formula & symmetry & system & functional & remark & V/N [Å³ per atom] \\
\hline
BaCaAg2Sn2 & Imm2 & - & GGA-PBEsol & - & 26.4 \\
CuInCl$_{4}$ & I-4, no. 82 & - & vdW-DF3-opt2 & - & 25.1 \\
Y$_{2}$IrSi & Amm2, no. 38 & -2% [001] uniaxial strain & r²SCAN+SOC & - & 21.9 \\
CsRb$_{2}$ReO$_{4}$ & I-4, no. 82 & +1.6% (001) biaxial strain & OFR2 & - & 21.6 \\
Ti$_{3}$VC$_{2}$N$_{2}$ & Cmmm, no. 65 & - & r²SCAN+SOC & - & 9.5 \\
Zr$_{2}$Ru$_{3}$In & P4/mmm, no. 123 & - & r²SCAN+rVV10 & - & 16.9 \\
SnSiO$_{4}$ & I-4, no. 82 & at 5 GPa & PET-MAD-S 1.6 (machine-learned potential) & doubtful: it relaxed to a cell whose proportions differ from the given one's by over 8% & 14.5 \\
Mo1 Pt3 Ru3 Ta1 & P-6m2 & - & OFR2 & - & 14.6 \\
Cd$_{2}$Sn$_{3}$O$_{8}$ & C2/m, no. 12 & at 1.5 GPa & HSE & - & 13.5 \\
SrH$_{4}$O$_{2}$BrCl & Cm, no. 8 & - & HSE & doubtful: it relaxed to a cell whose proportions differ from the given one's by over 8% & 19.7 \\
RuIr7 & Fm-3m & - & revTPSS & - & 14.0 \\
SrCd$_{2}$Bi$_{2}$ & P-3m1, no. 164 & - & HSE12s & - & 32.8 \\
Rh$_{2}$PdAl$_{3}$ & P4/mmm, no. 123 & - & PET-OMAD-S (machine-learned potential) & - & 13.4 \\
Hf2RuN3 & Immm & - & PET-MAD-S 1.6 (machine-learned potential) & - & 11.0 \\
Mg$_{3}$Rh$_{2}$Cu & Cmmm, no. 65 & - & GGA-PBEsol & - & 14.7 \\
LiBC$_{4}$As$_{4}$ & P-43m, no. 215 & - & GGA-PBEsol & - & 30.0 \\